formula & symmetry & case & functional & remark & N_f↑ − N_f↓ in the atom's PAW sphere [electrons] \\
\hline
HfO2 & Pca21 & Sr on Hf's site next to interstitial H, charge 0, spin 1/2, about C1 symmetry, nucleus: Sr with 7 O at 2.32 to 2.49 Å and 1 H at 2.41 Å, part of the defect, 2.32 Å from the atom with the most spin & HSE06 & this charge is never the stable one; the electron may be partly the host's own & 0.003 \\
monoclinic zirconium(IV) oxide & No. 14 & Se-for-O substitution, charge +1, spin 1/2, on the O site with 3 Zr at a mean 2.09 Å, about C1 symmetry, nucleus: Zr with 6 O at 2.05 to 2.28 Å and 1 Se at 2.54 Å, 2.54 Å from the atom with the most spin & HSE06 & this charge is never the stable one & 0.001 \\